Computed values

Q: What does GGA-PBEsol give for the (11-20) face of Co$_{3}$Al intermetallic (P-6m2) (5.1 Å thick film)?
A: The E$_{surf}$ is 2.34 J/m².

Q: What does PET-MAD-S 1.6 (machine-learned potential) give for the (101) face of Ag$_{7}$Cu$_{3}$ intermetallic (P4/mmm) (8.4 Å thick film)?
A: The E$_{surf}$ is 1.24 J/m².

Q: What does r2SCAN+D4 give for a neutral Zn vacancy (next to 1 Se and 3 Te) in Zn5SSe2Te2 (Cm) (30-atom cell)?
A: The calculated maximum gap around the Fermi energy is 1.523 eV and the calculated electronic gap between occupied and empty levels is 0.000 eV.

Task: estimate the r2SCAN+D3(BJ)-ATM result for lithium on the selenium site (LiSe) (site 1 of 2) in GaSe (gallium selenide) (P-6m2) (1 of 16 replaced).
Answer: maximum site-projected spin moment 0.094 μB